First-principles data

| crystal | symmetry | case | method | remark | formation energy [eV per atom] |
|---|---|---|---|---|---|
| PtSeTe | P-3m1 | - | r²SCAN | doubtful: it includes the strain energy of another functional's geometry | -0.40 |
| Gd3O | P6322 | - | optPBE-vdW | - | -1.49 |
| Ag7Ni2 | I4/mmm | initialized in the I4/mmm phase | PBEsol | - | 0.12 |
| CoPt5 | P4/mmm | - | LDA | doubtful: it includes the strain energy of another functional's geometry | -0.02 |
| Hf3PdCoCuAl3 | P-6 | - | LDA | doubtful: it includes the strain energy of another functional's geometry | -0.62 |
| Ni2P4Pd2Zr3 | Pm | - | MACE-MPA-0 (machine-learned potential) | - | -1.00 |
| Y2Fe17 | R-3m | - | r²SCAN | doubtful: it includes the strain energy of another functional's geometry | 0.07 |
| Fe5NiRh4 | P3m1 | - | PET-OMat-S (machine-learned potential) | - | 0.06 |
| BFeY | P4/nmm | - | rMS-RPBEl | doubtful | -0.36 |
| CHfTa2 | Cmmm | - | PBEsol | - | -0.45 |
| Bi12O20Ti | I23 | - | PBEsol | - | -1.43 |
| NiPt3 | P4/nmm | - | r²SCAN | doubtful: it includes the strain energy of another functional's geometry | -0.02 |
| MgN2V | P63/mmc | - | RPA@PBEsol | doubtful: it includes the strain energy of another functional's geometry | -0.96 |
| AlIrZr | P-62m | - | HSE06 | doubtful: it includes the strain energy of another functional's geometry | -1.07 |
| BiGeScSe2Y3 | Pm | - | PBEsol | - | -1.36 |
| Ag4SnSr | F-43m | - | LDA | doubtful: it includes the strain energy of another functional's geometry | -0.26 |